* LaScCuSi2 (space group I-4m2): HSE12s+SOC computed band gap 0.00 eV